Simulation summary

## CsRb3Pd2Te4 [C2]
r²SCAN results
mean nearest-neighbour (NN) distance of cesium for a coordination number of 17: 4.186 Å
mean nearest-neighbour (NN) distance of rubidium for a coordination number of 17: 4.180 Å